Crystal & Symmetry & System & Method & Elastic strain energy [meV/atom] & Average in-plane stress (σ_xx + σ_yy)/2 (tensile > 0) [GPa] \\
\hline
SnZrBa2O6 & P4/mmm & (110)-plane biaxial strain: -2.4% & rigid-ion Morse (force field) & 20.04 & -9.809 \\
Hf5C4N & R-3m & +3.6% biaxial strain in the (0001) plane, other dimensions held & MACE-MPA-0 (machine-learned potential) & 61.85 & 19.65 \\